With r2SCAN0, we obtain for Pt substituting for S in beta-SO3 (space group P21/c) (12.5% Pt) a theoretical largest Eg near the Fermi energy of 3.196 eV, a theoretical energy gap between occupied and unoccupied states of 3.196 eV, a M_tot per cell of 2 μB and a maximum local spin moment of 0.661 μB.

With DFT (r2SCAN), we obtain for neutral interstitial Ca (Ca_i) in AlCa2Ga4Zn3 (space group P-4m2) (30-atom supercell, referenced to the pure elements) a ΔEf of 2.6 eV.

Calculations on the (100) surface of RuB2 (space group Pmmn) (8.6 Å film) with DFT (r2SCAN) yield a work function φ of 5.0 eV.

With DFT (LDA), we obtain for an In dopant on a vanadium site (In_V) in pyrochlore O7V2Y2 (1 in every 8 substituted) (remark: doubtful: it includes the strain energy of another functional's geometry) a substitutional energy of 3.0 eV.

Calculations on a P dopant on a Se site (P_Se) (site 1 of 2) in Se3Y4Zn (space group I4/mmm) (1 in every 12 substituted) with DFT (r2SCAN) yield an average DOS within approximately ±0.4 eV of the Fermi level of 0.483 states/eV per atom.

With r2SCAN+SOC, we obtain for Si substituting for Sb (site 7 of 8) in In3AlSb4 (space group Cm) (1 in 16) (remark: doubtful: it includes the strain energy of another functional's geometry) a substitutional energy of 1.1 eV.

With PET-OMAD-S (machine-learned potential), we obtain for Cu2MgS4Si (space group I-42m) a G_VRH of 29.07 GPa, a polycrystalline Young's modulus (Hill) of 77.87 GPa, a second-order elastic constant C11 of 108.4 GPa, a second-order elastic constant C12 of 71.70 GPa, a second-order elastic constant C13 of 68.62 GPa and a second-order elastic constant C33 of 95.34 GPa.

Calculations on AsGeNiZr (100) (space group P4/nmm) (5.6 Å thin film) with DFT (r2SCAN) yield an average DOS within approximately ±0.2 eV of the Fermi level of 0.870 states/eV per atom.

Calculations on the (001) surface of Ti2As (space group Pnma) (4.1 Å film) with DFT (PBEsol) yield a theoretical band gap of 0.0 eV.

With AM05, we obtain for Fe3Ni2Pt4 (100) (space group C2/m) (15.7 Å thin film) (remark: doubtful: it includes the strain energy of another functional's geometry) a surface energy γ of 2.6 J m⁻².

With vdW-DF-cx, we obtain for Al16Rh7Ti6 (space group Fm-3m) an average DOS within approximately ±0.4 eV of the Fermi level of 0.575 states/eV per atom.

Calculations on a neutral Zn-site vacancy (V_Zn) (site 1 of 2) in ordered Cd0.375Hg0.375Zn0.25Se (space group Cmm2) (32-atom supercell, referenced to the pure elements) with PET-OMat-S (machine-learned potential) yield a ΔEf of 2.8 eV.

Calculations on the (11-20) surface of LaScSe2 (space group R-3m) (15.9 Å film) with DFT (LDA) yield a work function φ of 3.0 eV.

Calculations on TaTi (001) (space group P4/nmm) (19.3 Å thin film) with DFT (PBEsol) yield a surface energy γ of 1.7 J m⁻².

Calculations on a neutral Ga-site vacancy (V_Ga) (site 2 of 6) in As2Ga6PSb3 (space group P1) (24-atom supercell, referenced to the pure elements) with DFT (PBEsol) (remark: doubtful) yield a ΔEf of 1.7 eV.

With DFT (PBEsol), we obtain for a neutral Sc-site vacancy (V_Sc) (3-fold site) in C2Sc3 (space group P-3m1) (C-rich case, periodic cell with 35 atoms) a ΔEf of 4.2 eV.

With SevenNet-0 (machine-learned potential), we obtain for KLa2MnO5 (space group Immm) a frequency of the highest optical mode at Γ in the computed cell of 491.7 cm⁻¹.

Calculations on Br2ClIn2K (space group I4/mmm) with DFT (PBEsol) yield an atomic volume of 33 Å3/atom.

Calculations on Co substituting for Fe in YFe2O4 (space group P2/m) (1 in 8) with HISS (remark: doubtful: the cells may differ in a second way, such as a distortion that only some of them made, so their differences needn't come from the stated change) yield a theoretical largest Eg near the Fermi energy of 2.506 eV, a theoretical energy gap between occupied and unoccupied states of 2.506 eV and a maximum local spin moment of 4.122 μB.

With DFT (PBEsol), we obtain for Fr6H2BrF3 (space group Cm) a CBM effective mass of 0.39 m₀.

With MACE-MPA-0 (machine-learned potential), we obtain for ordered Si0.5Ge0.5C2N4 (space group P-43m) a frequency of the highest optical mode at Γ in the computed cell of 2315 cm⁻¹.

With SCAN+rVV10, we obtain for Ir substituting for Mg (site 1 of 2) in Mg2SiO4 (space group P-3m1) (1 in 12) a substitutional energy of 8.8 eV.

Calculations on Co2Nb (10-10) (space group P6_3/mmc) (8.2 Å thin film) with DFT (r2SCAN) yield a magnetization M of 1.2 μB per atom.

Calculations on CdMg3Te6Zn2 (space group Cm) with DFT (r2SCAN) yield a unit-cell parameter a of 19.64 Å, a cell length b of 4.489 Å, a lattice parameter c of 9.019 Å and a β (conventional cell) of 103.5 °.